{"formula": "Ni7Al", "sg": "I4/mmm", "xc": "HSE12", "remark": "doubtful: the cell isn't fully relaxed", "density of states within about 0.2 eV of the Fermi energy [states/eV per atom]": 0.297, "spin polarisation near the Fermi level [%]": -20.17, "largest local spin magnetic moment μ_spin [μ_B]": 0.971}
{"formula": "MgTaPdAu", "sg": "P4mm, no. 99", "xc": "r2SCAN meta-GGA", "density of states within about 0.2 eV of the Fermi energy [states/eV per atom]": 0.598, "average Fermi velocity [10⁵ m/s]": 5.371}
{"formula": "V7Mo2", "sg": "C2/m, no. 12", "case": "under 6 GPa pressure", "xc": "WC", "density of states within about 0.2 eV of the Fermi energy [states/eV per atom]": 1.333}
{"formula": "ZrAg3", "sg": "Pm-3m, no. 221", "case": "in the VAg3 lattice", "xc": "GGA-PBEsol", "density of states within about 0.2 eV of the Fermi energy [states/eV per atom]": 1.400, "average Fermi velocity [10⁵ m/s]": 2.615}
{"formula": "CS2", "sg": "P-3m1", "xc": "SCAN", "density of states within about 0.2 eV of the Fermi energy [states/eV per atom]": 0.348, "average Fermi velocity [10⁵ m/s]": 7.601}
{"formula": "LaPtPO", "sg": "P4/nmm, no. 129", "xc": "AM05", "density of states within about 0.2 eV of the Fermi energy [states/eV per atom]": 0.338}
{"formula": "BaGaSiF", "sg": "P4/nmm, no. 129", "xc": "HSE06 hybrid DFT", "density of states within about 0.2 eV of the Fermi energy [states/eV per atom]": 0.082}
{"formula": "tantalum diselenide (TaSe2)", "sg": "R-3m, no. 166", "xc": "rVV10", "density of states within about 0.2 eV of the Fermi energy [states/eV per atom]": 0.570, "G_Hill [GPa]": 22.98, "Hill Young's modulus EH [GPa]": 58.33, "C11 [GPa]": 122.4, "C12 [GPa]": 23.92, "C13 [GPa]": 15.48}
{"formula": "Sr2Cr3O5", "sg": "Cmmm", "xc": "GGA-PBEsol", "density of states within about 0.2 eV of the Fermi energy [states/eV per atom]": 0.714, "spin polarisation near the Fermi level [%]": 60.85, "largest local spin magnetic moment μ_spin [μ_B]": 3.052}
{"formula": "GeSeTe", "case": "two-dimensional structure, under an in-plane biaxial strain of +0.5%", "xc": "MS2", "density of states within about 0.2 eV of the Fermi energy [states/eV per atom]": 0.463, "ΔE vs. the undeformed cell [meV per atom]": 0.205, "average in-plane stress σ2D (+ tensile, − compressive) [N/m]": 0.413}
{"formula": "V4CrRu3", "sg": "P4/mmm, no. 123", "xc": "WC", "density of states within about 0.2 eV of the Fermi energy [states/eV per atom]": 1.064}
{"formula": "Ni4Pd3In3", "sg": "P2/m, no. 10", "case": "in the Ni4Cu3In3 lattice", "xc": "HISS", "remark": "doubtful: a control may not isolate what it is meant to, or may not be quite as described", "density of states within about 0.2 eV of the Fermi energy [states/eV per atom]": 0.323}
{"formula": "Ti2Ag3", "sg": "Cmcm, no. 63", "xc": "GGA-PBEsol", "density of states within about 0.2 eV of the Fermi energy [states/eV per atom]": 0.673, "spin polarisation near the Fermi level [%]": 16.82, "largest local spin magnetic moment μ_spin [μ_B]": 0.804}
{"formula": "BaVMnP2", "sg": "I-4m2, no. 119", "case": "biaxially strained by -1.5% in the (001) plane", "xc": "r2SCAN meta-GGA", "remark": "doubtful", "density of states within about 0.2 eV of the Fermi energy [states/eV per atom]": 0.385, "spin polarisation near the Fermi level [%]": -35.95, "largest local spin magnetic moment μ_spin [μ_B]": 2.975}
{"formula": "BaPdP2", "sg": "Cmcm", "xc": "WC", "density of states within about 0.2 eV of the Fermi energy [states/eV per atom]": 0.354}
{"formula": "T′-lanthanum cuprate", "case": "biaxially strained by -0.8% in the (100) plane", "xc": "MS0", "density of states within about 0.2 eV of the Fermi energy [states/eV per atom]": 0.103}
{"formula": "Sr2HfNbO6", "sg": "P4/mmm, no. 123", "xc": "r2SCAN+rVV10", "density of states within about 0.2 eV of the Fermi energy [states/eV per atom]": 0.246}
{"formula": "Fe3Ir", "sg": "P4/mmm, no. 123", "case": "biaxially strained by +3.6% in the (001) plane", "xc": "HSE06 hybrid DFT", "density of states within about 0.2 eV of the Fermi energy [states/eV per atom]": 0.235, "spin polarisation near the Fermi level [%]": -13.92, "largest local spin magnetic moment μ_spin [μ_B]": 3.244}
{"formula": "tantalum disulfide (TaS2)", "sg": "R-3m, no. 166", "case": "-2% [11-20] uniaxial strain", "xc": "r2SCAN+rVV10", "density of states within about 0.2 eV of the Fermi energy [states/eV per atom]": 0.477, "average Fermi velocity [10⁵ m/s]": 5.545}
{"formula": "TaCo", "sg": "P2_1/m, no. 11", "xc": "GGA-PBEsol", "remark": "doubtful: it relaxed to a cell whose proportions differ from the given one's by over 8%", "density of states within about 0.2 eV of the Fermi energy [states/eV per atom]": 0.539, "average Fermi velocity [10⁵ m/s]": 2.718, "G_Hill [GPa]": 95.32, "Hill Young's modulus EH [GPa]": 253.6, "Poisson's ratio (Hill)": 0.330, "longitudinal sound velocity vl (polycrystalline) [km s⁻¹]": 5.126}
{"formula": "Pu2Pt2Sn", "sg": "P4/mbm, no. 127", "xc": "r2SCAN-L", "density of states within about 0.2 eV of the Fermi energy [states/eV per atom]": 1.474, "spin polarisation near the Fermi level [%]": 71.69, "largest local spin magnetic moment μ_spin [μ_B]": 4.942}
{"formula": "Au6InSn", "sg": "Cmmm", "case": "+2.25% shear strain between [100] and [010]", "xc": "DFT-LDA", "density of states within about 0.2 eV of the Fermi energy [states/eV per atom]": 0.330, "ΔE vs. the undeformed cell [meV per atom]": 1.137, "shear stress [GPa]": 0.899}
{"formula": "Sb2B2P3As", "sg": "P3m1", "case": "on the lattice of Al2B2P3As", "xc": "r2SCAN meta-GGA", "density of states within about 0.2 eV of the Fermi energy [states/eV per atom]": 0.309}
{"formula": "Pd2BiTe", "sg": "P-6m2, no. 187", "case": "+2.4% [1-100] uniaxial strain", "xc": "DFT-LDA", "density of states within about 0.2 eV of the Fermi energy [states/eV per atom]": 0.530, "average Fermi velocity [10⁵ m/s]": 5.696}